Formula	Space group	System	Method	Lowest optical phonon frequency at Γ (imaginary shown as negative) [cm-1]
Mg10Al3Sn	Cm	-	PET-MAD-S 1.6 (machine-learned potential)	72.52
ScTaGa2	Pmm2	-	PET-OMAD-S (machine-learned potential)	31.90
Fe5Pt3	Im-3m	-	EAM (force field)	78.56
cubic perovskite BaMoO3	Pm-3m	at 5 GPa	PET-MAD-S 1.6 (machine-learned potential)	154.2
Sc5Nb	Pmm2	-	PET-OMAD-S (machine-learned potential)	79.01
rhombohedral BaTiO3	R3m	+0.8% biaxial strain in the (10-10) plane	PBE	152.9
Zn2PF	P-6m2	-	LDA	-59.71
Sc3AlN4	Cmmm	ε_[001] = +1%, uniaxial	LDA	163.2
Li5NCl2	R-3m	-	PBEsol	104.8
B2 CoFe	Pm-3m	-3.6% biaxial strain in the (001) plane, other dimensions held	PBEsol	277.6
rock-salt ScN	Fm-3m	-2.25% biaxial strain in the (001) plane	PBE	227.5
CsCl-type YRh	-	ε_[001] = -0.75%, uniaxial	PBEsol	145.3
cubic perovskite PbSnO3	Pm-3m	-	r2SCAN	-115.1
InGaSb2	P3m1	-	PET-OMAD-S (machine-learned potential)	33.93
Y2AgGa	P4/mmm	at p = 1.5 GPa	PET-OMat-S (machine-learned potential)	94.64
TiW	Cmmm	+0.8% (010) biaxial strain	MACE-MPA-0 (machine-learned potential)	137.6
Cd2BeSSe2	I-4m2	-	PBE	47.31
TiMoC	R3m	-	SevenNet-0 (machine-learned potential)	204.6
BaPTe3	P21/c	-	MACE-MPA-0 (machine-learned potential)	30.03
In3GaN4	P-43m	-	PBE+D3	105.1
NbW2MoS8	Pmm2	-	GFN1-xTB (tight binding)	20.32
CrNiTe2	R3m	-	PET-OMat-S (machine-learned potential)	26.29
rorisite (CaFCl)	-	-	PBE	132.0
B2NP	R3m	+1.5% biaxial strain in (0001), no Poisson relaxation	GFN1-xTB (tight binding)	281.9